Simulation summary

| Formula | Case | Theory | Remark | Result |
|---|---|---|---|---|
| (0001) surface of ruthenium with every fcc hollow occupied by one hydrogen atom | O atom (in HO2; bonded to O, and to 2 Ru of the surface) of reacted O2 (turned into HO2 (with H from the slab, on Ru)), coverage 0.99 per nm² | r2SCAN ΔSCF on r2SCAN+rVV10 geometries | other products may be lower | oxygen 1s electron binding energy below the Fermi level after calibration against a single experimental peak 531.35 eV |
| hydroxylated β-Ga2O3(010), with 5.8 terminal OH and 5.8 bridging OH per nm² | surface O atom (bonded to H and Ga, and to Hf of the adsorbate; 0.3 Å below the adsorbate-free surface's top heavy atom) beside the adsorbed product of the step O-H* + Hf(NMe2)4 → O-Hf(NMe2)3* + HNMe2, coverage 0.73 per nm² | r2SCAN ΔSCF on r2SCAN+rVV10 geometries | its lab check passed, but had no case like this; the product may have lower forms | BE(O 1s) relative to E<sub>vac</sub> of the surface prior to adsorption (single-line experimental calibration) 537.15 eV; oxygen 1s core-electron binding energy shift (ΔCEBE) from the same level in the substrate 1.41 eV; ΔBE_initial(O 1s) vs. substrate peak 0.54 eV; final-state contribution to the O 1s core-level shift relative to the substrate peak 0.87 eV |
| amorphous SiO2 between TiN(001) electrodes with 1.7 more O per nm² | O atom (bonded to 2 Si at 1.64 to 1.67 Å with an angle of 94°; 4.2 Å into the amorphous SiO2 from the electrode's outer plane) in a stack | r2SCAN ΔSCF | atoms' shifts narrowly missed their lab check; one small model of the interface; the oxide's binding energies are probably too high | O 1s CEBE (zero at E<sub>F</sub>, scale calibrated to one measured line) 532.52 eV |
| (2×2)-O_fcc/Ir(111) at θ_O = 0.25 | O atom (bonded to Ru, and to Ir of the surface; one of 3 alike) of intact adsorbed RuO4, coverage 0.98 per nm² | r2SCAN ΔSCF on r2SCAN+rVV10 geometries | its lab check passed, but had no case like this; a bond of the surface opens | oxygen 1s electron binding energy below the Fermi level after calibration against a single experimental peak 529.59 eV |
| amorphous HfO<sub>2</sub> surface at a coverage of 6.7 OH per nm² | O atom (in C5HF6O2; bonded to C; accepting an H bond from O) of reacted hexafluoroacetylacetone (enol) (split into C5HF6O2 (on Hf) and H (on O)), coverage 0.84 per nm² | HSE06 ΔSCF on r2SCAN+rVV10 geometries | its lab check passed, but had no case like this; one small patch, and a learned potential made the glass; other products may be lower | BE(O 1s) relative to E<sub>vac</sub> of the surface prior to adsorption (single-line experimental calibration) 536.38 eV; oxygen 1s core-electron binding energy shift (ΔCEBE) from the same level in the substrate 2.03 eV |
| bare amorphous InGaZnO4 | surface O atom (bonded to Ga, and to C of the adsorbate; level with the adsorbate-free surface's top heavy atom) beside intact adsorbed hexafluoroacetylacetone (enol), coverage 0.86 per nm² | PBEsol ΔSCF on r2SCAN+rVV10 geometries | its lab check passed, but had no case like this; one small patch, and a learned potential made the glass; at best metastable, as a reacted form is lower; a bond of the surface opens | BE(O 1s) relative to E<sub>vac</sub> of the surface prior to adsorption (single-line experimental calibration) 537.73 eV; oxygen 1s core-electron binding energy shift (ΔCEBE) from the same level in the substrate 1.64 eV |
| amorphous Al<sub>2</sub>O<sub>3</sub> layer between (001)-oriented TaN electrodes with an additional 4.8 oxygen atoms per square nanometre | O atom (bonded to 2 Al at 1.74 to 1.79 Å and 1 Ta at 2.09 Å; 1.9 Å into the amorphous Al2O3 from the electrode's outer plane) in a stack | r2SCAN ΔSCF | atoms' shifts narrowly missed their lab check; one small model of the interface; the stack has a lower, rebuilt form; the oxide's binding energies are probably too high | O 1s CEBE (zero at E<sub>F</sub>, scale calibrated to one measured line) 531.62 eV |
| amorphous Al<sub>2</sub>O<sub>3</sub> surface at a coverage of 7.2 OH per nm² | surface O atom (bonded to H and Al, and to Si of the adsorbate; level with the adsorbate-free surface's top heavy atom) beside intact adsorbed Si(nPr)Cl3, coverage 0.90 per nm² | r2SCAN ΔSCF on r2SCAN+rVV10 geometries | its lab check passed, but had no case like this; one small patch, and a learned potential made the glass; the surface is metastable, as it has a lower form; at best metastable, as a reacted form is lower; a bond of the surface opens | BE(O 1s) relative to E<sub>vac</sub> of the surface prior to adsorption (single-line experimental calibration) 538.83 eV; oxygen 1s core-electron binding energy shift (ΔCEBE) from the same level in the substrate 2.80 eV; ΔBE_initial(O 1s) vs. substrate peak 2.27 eV; final-state contribution to the O 1s core-level shift relative to the substrate peak 0.53 eV |